Computed values

PBEsol predicts that monoclinic BaGeAs$_{2}$O$_{8}$ (space group No. 12) (-3% biaxial strain in the (001) plane) has a calculated smallest valence-to-conduction band gap at the same k-point of 3.130 eV.
r2SCAN gives monoclinic tungsten titanium carbide (W$_{2}$TiC$_{3}$) (space group No. 8) a DOS within ~0.2 eV of E$_{F}$ of 0.492 states/eV per atom, an orientationally averaged unscreened plasma frequency of 2.517 eV and a directionally averaged resistivity–mean free path product of 21.23 10⁻¹⁶ Ω m².
r2SCAN gives tetragonal intermetallic MgAu$_{2}$Al (space group No. 123) (remark: without LO-TO splitting) a maximum zone-center phonon frequency (no LO-TO splitting) of 267 1/cm.
PBEsol gives trigonal TiReS$_{3}$Se (space group No. 156) a DOS within ~0.2 eV of E$_{F}$ of 0.696 states/eV per atom, a DOS spin polarization near E$_{F}$ of 30.05 % and a largest local magnetic moment (spin contribution) of 0.322 μB.
HSE06+D3 gives monoclinic LiBO$_{2}$ (space group No. 15) an average distance from the Li site to its 2 nearest neighbors of 1.876 Å.
PBEsol gives HfNbCN (space group Pmma) a DOS within ~0.2 eV of E$_{F}$ of 0.302 states/eV per atom, an arithmetic mean of the Voigt and Reuss shear moduli of 158.0 GPa, a Young's modulus E in the Hill approximation of 399.8 GPa, a Voigt-Reuss-Hill Poisson ratio ν$_{VRH}$ of 0.265, an isotropic aggregate V$_{P}$ of 6.715 km s⁻¹ and a polycrystalline transverse sound velocity of 3.798 km s⁻¹.
PBEsol gives rhombohedral In$_{7}$NSb$_{6}$ (space group No. 160) a DOS within ~0.4 eV of E$_{F}$ of 0.155 states/eV per atom.
r2SCAN gives tetragonal scheelite LuNbO$_{4}$ (+0.5% biaxial strain in the (001) plane) an a-axis length of 5.160 Å, a unit cell dimension c of 10.78 Å, a crystal density of 7.678 g/cm³, a mean nearest-neighbour (NN) spacing of 1.948 Å, a shortest Lu–X distance (X in the first shell) of 2.299 Å and a maximum distance from Lu to its first-shell neighbors of 2.338 Å.
PBEsol gives orthorhombic intermetallic Mo$_{5}$Al (space group No. 65) a mean atomic volume of 15.2 Å³/atom.
r2SCAN predicts that tetragonal intermetallic Pt$_{2}$NiGa (space group No. 123) (+2.25% shear strain between [001] and [100]) (remark: without LO-TO splitting) has a maximum zone-center phonon frequency (no LO-TO splitting) of 232 1/cm.
MACE-MPA-0 (machine-learned potential) gives Co1 Hf8 Rh1 Zn2 (space group No. 139) a mean atomic volume of 19.0 Å³/atom.
LAK predicts that ScRhNiGa (space group F-43m) has a mean atomic volume of 14.9 Å³/atom.
r2SCAN gives rhombohedral strontium lanthanum oxide (Sr$_{3}$La$_{4}$O$_{9}$) (space group No. 146) a ΔH$_{f}$ of -3.31 eV/atom.
HSE06 gives LaAlH6 (space group Fm-3m) (remark: without LO-TO splitting) a maximum zone-center phonon frequency (no LO-TO splitting) of 1915 1/cm.
PBEsol gives tetragonal magnesium tin nitride (MgSnN$_{2}$) (space group No. 122) a c$_{13}$ of 111.0 GPa, a c$_{33}$ of 172.4 GPa, a c$_{44}$ of 95.72 GPa, a Voigt-Reuss-Hill Poisson ratio ν$_{VRH}$ of 0.300, an isotropic aggregate V$_{P}$ of 6.380 km s⁻¹ and a polycrystalline transverse sound velocity of 3.409 km s⁻¹.
r2SCAN+SOC predicts that hexagonal palladium boride (PdB$_{3}$) (space group No. 187) has a mean atomic volume of 8.7 Å³/atom.
r2SCAN gives hexagonal lithium gold silicide (LiAuSi$_{2}$) (space group No. 187) (remark: doubtful) a lowest q = 0 optical phonon frequency ν$_{opt}$ (minus sign if imaginary) of 65.22 1/cm.
HSE06+D3(BJ) gives monoclinic ordered VI$_{1.25}$Br$_{0.75}$ (space group No. 8) (remark: not the ground state) a magnetic moment per atom of 1.00 μ_B/atom.
r2SCAN predicts that cubic rhodium nickel phosphide (RhNiP) (space group No. 216) has a mean atomic volume of 12.9 Å³/atom.
PBEsol gives monoclinic ordered Cs$_{0.5}$Rb$_{1.5}$TlAgTe$_{2}$ (space group No. 6) a lowest q = 0 optical phonon frequency ν$_{opt}$ (minus sign if imaginary) of 21.32 1/cm, a relative permittivity ε$_{r}$ (electronic contribution, averaged over directions) of 7.280 and a long-wavelength index of refraction (isotropic average) of 2.698.
SevenNet-0+D3(BJ) (machine-learned potential) gives S1 Se1 Te1 Zn3 (space group No. 9) a ΔH$_{f}$ of -0.62 eV/atom.
PBEsol predicts that orthorhombic magnesium tin lead telluride (MgSnPbTe$_{3}$) (space group No. 44) has a bulk modulus K of 47 GPa.
rVV10 gives trigonal Hf$_{3}$S$_{2}$Se$_{3}$Te (space group No. 156) a bulk modulus K of 35 GPa.
PBEsol predicts that orthorhombic intermetallic IrNiCu$_{2}$Al$_{4}$ (space group No. 47) has a mean atomic volume of 12.8 Å³/atom.